First-principles data

| Formula | Space group | Case | Theory | Remark | Result |
|---|---|---|---|---|---|
| diamond (carbon) | - | H_i–V_C pair, charge -2, spin 1/2, about Cs symmetry, nucleus: C with 4 C at 1.54 to 1.56 Å, 2.45 Å from the atom with the most spin, mean of 2 alike | HSE | - | smallest-magnitude principal component of the carbon-13 HFC tensor 22.2 MHz; principal ¹³C hyperfine coupling constant of intermediate magnitude 22.3 MHz; ¹³C hyperfine principal value Azz (largest in magnitude) 31.7 MHz; core-polarization contribution to the ¹³C isotropic hyperfine coupling constant -2.79 MHz |
| gallium mononitride (GaN) | P63mc | 1/3[-12-10](10-10) slip, interlayer gap 1.86 Å at the cut, pre-stretched by 3% along the slip-plane normal, stress held constant and its work counted | LDA on r2SCAN geometries | not checked against measurements | γus (normal relaxation only) 2329 mJ/m² |
| amorphous InGaZnO_x (In/Ga/Zn molar ratio 3/1/2) | - | O atom (bonded to 1 In, 1 Ga and 2 Zn; 3.91 Å from the defect) at an O vacancy (charge +2; the missing O was bonded to 2 In and 1 Zn; nearest metals Zn at 2.0 Å, In at 2.3 Å, In at 2.6 Å, Ga at 3.2 Å and Zn at 3.3 Å) | LAK on r2SCAN geometries | such values missed their lab check; a learned potential made the glass | ¹⁷O quadrupole coupling C_Q (eQV_zz/h) 2.46 MHz |
| x = 1.5 composition of a-SiOₓ modeled by Si44O66 | - | reaction Si-O + H2O → Si-OH + H-O of one molecule with one Si-O bond, one 1.64 Å bond taken as typical, in a 124° Si–O–Si linkage with 4 O on the attacked Si and 2 Si on the leaving-group O, on reaching the transition state | r2SCAN+rVV10 | the glass is a bond-switching model; the highest of 2 saddles; a higher saddle may lie on the way | Bader atomic charge Q of the attacked silicon centre 3.26 e; Bader charge of the leaving oxygen -1.56 e; Bader charge q of the O from the incoming molecule -1.37 e; atoms-in-molecules (AIM) net charge of the transferred hydrogen 0.66 e |
| ZrHg3 | Pm-3m | r2SCAN structure | HSE | the lattice has imaginary phonons at 295 K in one or more functionals | mean Fermi velocity vF 5.93 ×10⁵ m/s |
| OH-terminated amorphous Al2O3 (7.2 OH nm⁻²) | - | reaction RuCpEt(CO)2 → Ru(C5H5)Et(CO)* + CO (RuCpEt(CO)2 = dicarbonyl(cyclopentadienyl)(ethyl)ruthenium), 10 Pa gas pressure, 1.11 nm² cell | transition-state theory on rev-vdW-DF2//r2SCAN+rVV10 | this method missed its lab check on sticking probabilities; includes a surface proton's move; one patch of a glass that a learned potential made; the slab has a lower form; with estimated vibrations | log10 of net reaction events per site per second at 150 °C, disregarding competing reactions -17.5; log10 of net reaction events per site per second at 250 °C, disregarding competing reactions -14.5; log10 of net reaction events per site per second at 350 °C, disregarding competing reactions -12.5; log10 of net reaction events per site per second at 450 °C, disregarding competing reactions -11.0 |
| amorphous In-Ga-Zn oxide (In:Ga:Zn = 1:2:1) | - | Ga atom (bonded to 4 O; 2.79 Å from the defect) at interstitial H (charge -1; as H on metal; nearest metals Ga at 1.6 Å, Ga at 2.4 Å, Ga at 2.7 Å, Ga at 2.8 Å and Zn at 3.4 Å) | HSE06 on r2SCAN geometries | such values missed their lab check; a learned potential made the glass; usually not the lowest form at this charge | NQCC C_Q for Ga-71 25.2 MHz |
| elementary step CCHCH2CHCCH2CH2CHO* + O* → CCHCH2CCCH2CH2CHO* + OH* on Ru(0001) | - | - | r2SCAN+rVV10//rev-vdW-DF2 | the same calculation in rev-vdW-DF2 missed its lab check | transition-state energy relative to the separately adsorbed reactants 1.42 eV |